At the r2SCAN+rVV10 level, one N2 molecule in densified vitreous SiO₂ (at one cell's bottleneck, in a ring of 8 Si and 8 O atoms, centred 1.95 Å from the nearest atom of the undisturbed glass, closest contact N to O 2.39 Å, at the transition state) (remark: the glass is a bond-switching model) shows a harmonic wavenumber of the guest with the glass held still (highest mode) of 2480 cm-1, a harmonic wavenumber of the guest with the glass held still (2nd highest mode) of 330 cm-1, a harmonic wavenumber of the guest with the glass held still (3rd highest mode) of 270 cm-1, a harmonic wavenumber of the guest with the glass held still (4th highest mode) of 200 cm-1 and a harmonic wavenumber of the guest with the glass held still (5th highest mode) of 140 cm-1.